Q: What does r2SCAN meta-GGA give for TiVW [P-1]?
A: The magnitude of ms(Ti) with SOC is 0.37 μ_B.

Q: What does r2SCAN meta-GGA give for CaNpRh5P2 [P4/mmm]?
A: The magnitude of ms(Np) with SOC is 2.62 μ_B.

Q: What does r2SCAN meta-GGA give for Al6 Au1 Gd2 Si4 [R-3m, no. 166]?
A: The magnitude of ms(Gd) with SOC is 7.05 μ_B and the spin contribution to the total magnetic moment with SOC is 14.29 μB per formula unit.

Q: What does r²SCAN+rVV10 give for Ba4 O1 Sb1 Sn1 [Cmcm, no. 63]?
A: The magnitude of ms(Sn) with SOC is 0.00 μ_B and the spin contribution to the total magnetic moment with SOC is 0.00 μB per formula unit.